crystal	space group	system	method	remark	result
NiBi4	P4/nbm	-	optB86b-vdW	-	N(E) within ~0.2 eV of EF 0.486 states/eV per atom
BaAuO2	P63/mmc	(11-20) surface, 10.5 Å film	r2SCAN+D3(BJ)	-	vacuum work function 4.53 eV
V4NiGaC2	P-6m2	Sn_Ga, 1 in 4	DFT (LDA)	doubtful: it includes the strain energy of another functional's geometry	energy of substitution 0.76 eV
YScRhPt	P4mm	(110) surface, 4.7 Å film	PBEsol+DMFT	-	calculated band gap 0.00 eV
Sn2Ge2Si3C	Pm	-	SevenNet-l3i5 (machine-learned potential)	-	transverse sound velocity vt of the polycrystalline aggregate 2.325 km s⁻¹; θD from the mean sound velocity 277.4 K
HfTiSi	-	(101) film, about 10 Å thick (on the ordered crystal's own axes)	DFT (PBEsol)	-	N(E) within ~0.2 eV of EF 1.195 states/eV per atom
Li2S	P63/mmc	(11-20) surface, 3.9 Å film	LAK	-	conduction band minimum below the vacuum level 1.69 eV
Cs3AgAuI	C2/c	-	hybrid DFT (HSE06)	-	density 4.005 g/cm³; mean NN distance 3.813 Å; lattice parameter a 9.435 Å; b lattice parameter 16.42 Å; lattice constant c 9.426 Å; interaxial angle β in the conventional cell 109.4 deg
SrBi2O6	P63/mcm	-	DFT (PBEsol)	-	lattice parameter a 5.547 Å; lattice constant c 10.89 Å; density 6.884 g/cm³; mean NN distance 2.167 Å; shortest interatomic distance 2.118 Å
SrAsH	P21/m	(110) surface, 6.3 Å film	hybrid DFT (HSE06)	-	calculated minimum vertical band gap 1.970 eV
Sc2Bi3SbTe9	P1	neutral Bi vacancy (site 3 of 3), 30-atom cell, from the pure elements	HSE06+D3(BJ)	doubtful: it includes the strain energy of another functional's geometry	defect formation energy 3.26 eV
PbFCl-type LaSF	-	P_S, 1 in 8	r2SCAN+D3(BJ)-ATM	-	total spin moment per cell 1 μB; maximum atom-resolved spin moment 0.623 μB